{"compound": "pristine TiN (100) facet", "system": "C atom (bonded to 3 H and C; one of 2 alike) of intact adsorbed iPrOH, adsorbed at an areal density of 0.86/nm²", "method": "RPBE ΔSCF on r2SCAN+rVV10 geometries", "remark": "its lab check passed, but had no case like this; the hole is probably overscreened in this small cell", "C 1s binding energy (referenced to the Fermi level, calibrated to one measured line) [eV]": 286.29}
{"compound": "α-cristobalite SiO₂(101) slab with single (Q3) silanols at a coverage of 4.9 nm⁻²", "system": "Zr atom (in C6H17N2OZr; bonded to 2 N and O, and to 2 O of the surface) of the adsorbed product of the step O-Zr(NEtMe)3* + H2O → O-Zr(NEtMe)2(OH)* + HNEtMe (earlier: Zr(NEtMe)4 binds at O-H and loses NEtMe as HNEtMe), adsorbed at an areal density of 0.61/nm²", "method": "r2SCAN on r2SCAN+rVV10 geometries", "remark": "the product may have lower forms", "Bader atomic charge q(Zr) in the electronic ground state [e]": 2.49, "net Bader charge of the core-ionized zirconium atom, core-hole charge included [e]": 2.46, "screening electrons gained by the adsorbate with the core hole (Bader count, which overstates charge transfer)": 0.22}
{"compound": "gas-phase dissociative ionization e⁻ + Al(OMe)2 → Al(OMe)⁺ + OCH3 + 2 e⁻", "method": "ωB97M-V//ωB97X-D3(BJ)", "remark": "not checked against measurements", "0 K thermochemical limit for the reaction [eV]": 11.31}
{"compound": "c-In₂O₃", "system": "point defect Pᵢ", "method": "r2SCAN with HSE06 band edges + a hydrogenic model with r2SCAN's band mass", "remark": "a lower state may be missing; the host's gap may be too narrow", "transition level ε(+2/+1) measured from the VBM [eV]": 2.50, "transition level ε(+2/+1) measured down from the CBM [eV]": 0.10, "transition level ε(+1/0) measured from the VBM [eV]": 2.58, "transition level ε(+1/0) measured down from the CBM [eV]": 0.03}
{"compound": "Ni segregant at the O-terminated Mo(110)/SiO₂(0001) coincidence interface (SiO₂ as α-quartz)", "system": "most compressed Mo site substituted (one solute per 1.19 nm²), 17:6 commensurate cells, misorientation 4.7°, SiO₂ strains -0.9% and -4.3%", "method": "DFT (r2SCAN)", "remark": "not checked against measurements; an idealized interface, with no sites tried inside the SiO2; the partner has distorted", "impurity segregation energy with respect to the substitutional position in bulk Mo (negative = attractive) [eV]": -0.79}
{"compound": "YCu2Si2", "space_group": "I4/mmm", "system": "r2SCAN structure", "method": "r2SCAN+SOC + Boltzmann transport with a constant relaxation time", "remark": "the same calculation in r2SCAN missed its lab check on Hall coefficients for a constant mean free path", "295 K ordinary Hall coeff. (low field, B along a, − for electrons, + for holes) [×10⁻¹⁰ m³/C]": 1.84, "low-field ordinary Hall coefficient R_H at 295 K for B ∥ c [×10⁻¹⁰ m³/C]": 0.898, "directionally averaged low-field Hall coefficient R_0 at T = 295 K [×10⁻¹⁰ m³/C]": 1.52}
{"compound": "a-HfO₂ on a-Al₂O₃", "system": "Hf atom (bonded to 6 O at 2.04 to 2.24 Å; 2.3 Å from the defect's centre; 3.7 Å into the amorphous HfO2 from the interface) at an O vacancy (charge +1; spin moment 1 μB; 4.1 Å into the amorphous HfO2 from the interface) in a stack", "method": "PBEsol ΔSCF on HSE06 geometries", "remark": "atoms' shifts narrowly missed their lab check; one small model of the interface; includes a wider rearrangement of the stack; includes a move of the unpaired electrons, which photoemission may not show; the frozen core made Hf's shifts 21% too large in test molecules", "Hf 4f CLS, screening part (ref. mean line inside defect-free a-HfO₂) [eV]": -0.56}
{"compound": "bare Ru(0001)", "system": "reaction [C3H8N]* + HfCp(NMe2)3 → NMe2* + [C3H8N]Hf(C5H5)(NMe2)2* (HfCp(NMe2)3 = (cyclopentadienyl)tris(dimethylamido)hafnium) at a full inhibitor layer of trimethylamine (bound by NMe3 → C3H8N* + ½ H2; 3.2 per nm²), 1.57 nm² cell", "method": "r2SCAN+rVV10", "remark": "not checked against measurements; an unconfirmed saddle", "TS energy relative to separated reactants [eV]": 1.58, "reaction barrier from the adsorbed state [eV]": 2.45}
{"compound": "a-Si₃N₄ with 4.3 NH₂/nm² and 4.3 NH/nm²", "system": "tetrakis(dimethylamido)molybdenum adsorbed on a full inhibitor layer of acetic acid (bound by AcOH + NH2* → C2H3O2* + NH3; 4.3 per nm²), 1.16 nm² periodic slab model", "method": "rev-vdW-DF2//r2SCAN+rVV10", "remark": "not checked against measurements; one patch of a glass that a learned potential made; the slab has a lower form", "molecular adsorption energy (negative if bound) [eV]": -0.60}
{"compound": "fluorine transfer from adsorbed Al(N(CH₃)₂)F to the Al-terminated Al₃Ta(110) surface leaving adsorbed Al(N(CH₃)₂)", "method": "optB88-vdW//rev-vdW-DF2", "remark": "this method puts whole depositions too far uphill", "energy of reaction with all species adsorbed separately [eV]": 0.80}
{"compound": "bare W(110)", "system": "C atom (in C8H8O2Ru; bonded to H, 2 C and Ru; one of 4 alike) of reacted tricarbonyl(1,3-cyclohexadiene)ruthenium (split into C8H8O2Ru (on W) and CO (on W)), coverage 0.88 per nm²", "method": "r2SCAN ΔSCF on r2SCAN+rVV10 geometries", "remark": "its lab check passed, but had no case like this; other products may be lower", "C 1s binding energy (referenced to the Fermi level, calibrated to one measured line) [eV]": 283.68}
{"compound": "an isolated pair of neutral Mn and Au atoms", "system": "lowest electronic state found, classical scattering by the repulsive part of the potential, by centre-of-mass energy", "method": "scalar-relativistic MP2", "remark": "not checked against measurements", "σ_m at 100 eV [Å²]": 4.41}